formula & theory & remark & d(Si_ads–Ti_surf), shortest [Å] & minimum Si-Si bond length between adsorbate and surface [Å] & longest Br–Si bond in the adsorbed species [Å] \\
\hline
SiBr2* on Si-terminated C54-TiSi2(111) & rev-vdW-DF2 & some starts fell apart, so it may be short-lived & 2.49 & 2.54 & 2.29 \\